r2SCAN+rVV10 predicts that an inhibitor layer of 1-octanethiol (bound by OctSH → C8H17S* + ½ H2) on bare TiN(100) (1.78 nm² cell, 0.6 molecules per nm²) has a mean sulfur-titanium bond length to the surface of 2.68 Å, an average Bader charge on each molecule's largest adsorbed fragment of -0.69 e and a dipole moment change per cell with respect to the uninhibited surface (positive end outward = positive) of -0.16 e Å.